Simulation summary

Calculations on KAuS$_{2}$ [Pbam] (non-spin-polarized) with r²SCAN yield a bulk modulus K of 26 GPa.
Calculations on Li$_{2}$SrCa$_{2}$ [P4$_{2}$/mnm] with PBE yield a V/N of 36 Å^3/atom.
With r²SCAN, we obtain for Nb2Co3Ga [P63/mmc] (no spin) a ΔH$_{f}$ of -0.1 eV atom⁻¹.
Calculations on TaPtGa [F-43m] with r²SCAN yield a magnetic moment per atom of 0.0 μB per atom.
Calculations on LiSiBO$_{4}$ [I$\bar{4}$] with PBE yield a calculated electronic band gap of 6.5 eV.
With r²SCAN, we obtain for Sc$_{3}$Ni$_{2}$Al$_{4}$ [P$\bar{6}$] a ΔH$_{f}$ of -0.6 eV atom⁻¹.
Calculations on RbAgMnO3 [P21/m] with r2SCAN+U yield a mass density of 5.04 g cm⁻³ and an energy above the lowest-energy combination of other phases of 42 meV/atom.
With r²SCAN, we obtain for Sr$_{9}$Ni [R3m] a mass density of 2.77 g cm⁻³ and a cohesive energy of 2.06 eV atom⁻¹.
With HSE06, we obtain for CsNa9Lu10O20 [I-4] a ΔH$_{f}$ of -2.8 eV atom⁻¹.
Calculations on Li$_{2}$MgTiO$_{4}$ [P4/nmm] with r²SCAN yield a V/N of 9 Å^3/atom.
Calculations on NaCuNi$_{2}$O$_{6}$ [C2/m] with r²SCAN yield a magnetic moment per atom of 0.0 μB per atom.
Calculations on Sr$_{3}$Os$_{2}$Tc$_{2}$O$_{12}$ [C2] with r²SCAN yield a mass density of 7.18 g cm⁻³, an energy above the lowest-energy combination of other phases of 30 meV/atom and a cohesive energy of 5.64 eV atom⁻¹.
With HSE06, we obtain for RbF$_{3}$ [R$\bar{3}$m] a V/N of 25 Å^3/atom.
Calculations on LaMo$_{4}$CN$_{4}$ [P4/mmm] (non-spin-polarized) with r²SCAN yield a V/N of 13 Å^3/atom.
With HSEsol, we obtain for Cd2TeS [Pna21] a calculated minimum vertical gap between the valence and conduction bands of 1.76 eV, a calculated band gap with SOC of 1.59 eV, a mass density of 5.52 g cm⁻³ and an energy above the lowest-energy combination of other phases of 18 meV/atom.
With PBE, we obtain for Cs$_{2}$HgTe$_{2}$ [Ibam] a V/N of 53 Å^3/atom.
With r2SCAN+U, we obtain for LiFeSe4O10 [Pnc2] a mass density of 4.24 g cm⁻³ and an energy above the lowest-energy combination of other phases of 3 meV/atom.
Calculations on MgCl2 [Fm-3m] with PBE yield a magnetic moment per atom of 0.0 μB per atom.
With r2SCAN+U, we obtain for Fe2VO5 [C2/c] a V/N of 10 Å^3/atom.
With PBE, we obtain for Y$_{4}$Cu$_{7}$Be$_{2}$Si$_{7}$ [Pmm2] a bulk modulus K of 113 GPa.
Calculations on Ba2EuBiO6 [R-3] with r2SCAN+rVV10 yield a V/N of 16 Å^3/atom.
Calculations on U$_{2}$BeN [Cmcm] with r²SCAN yield a V/N of 16 Å^3/atom.
Calculations on CoUO$_{4}$ [Imma] with r2SCAN+U yield a mass density of 8.12 g cm⁻³ and an energy above the lowest-energy combination of other phases of -26 meV/atom.
Calculations on K$_{2}$CaAu$_{3}$Bi$_{3}$ [P6$_{3}$/mcm] (non-spin-polarized) with r²SCAN yield a ΔH$_{f}$ of -0.4 eV atom⁻¹.
Calculations on double perovskite Sr$_{2}$CoUO$_{6}$ with r2SCAN+U yield a magnetic moment per atom of 0.0 μB per atom.
With r2SCAN+U, we obtain for Al$_{3}$CrO$_{6}$ [R32] a calculated minimum vertical gap between the valence and conduction bands of 3.50 eV.
With r2SCAN+rVV10, we obtain for KOH·H$_{2}$O [Pmm2] a mass density of 1.85 g cm⁻³, an energy above the lowest-energy combination of other phases of 44 meV/atom and a cohesive energy of 3.56 eV atom⁻¹.
With r2SCAN+rVV10, we obtain for KF·2H$_{2}$O [Pmc2$_{1}$] a mass density of 1.75 g cm⁻³, an energy above the lowest-energy combination of other phases of -5 meV/atom and a cohesive energy of 3.66 eV atom⁻¹. When it is measured, the density is 1.671 g/cm³ (orthorhombic).
With PBE, we obtain for NaLuO$_{2}$ [R$\bar{3}$m] a magnetic moment per atom of 0.0 μB per atom.
With HSE06, we obtain for CaTcO3 [Pnma] a calculated minimum vertical gap between the valence and conduction bands of 2.63 eV.
With r²SCAN, we obtain for LuSF [P4/nmm] a mass density of 8.12 g cm⁻³, an energy above the lowest-energy combination of other phases of 16 meV/atom and a cohesive energy of 5.92 eV atom⁻¹. When LuSF (hexagonal β, P63/mmc) is measured, the density is 6.73 g/cm³ (X-ray density).
Calculations on Zr$_{3}$BeB$_{5}$ [P$\bar{6}$2m] with PBE yield a magnetic moment per atom of 0.0 μB per atom.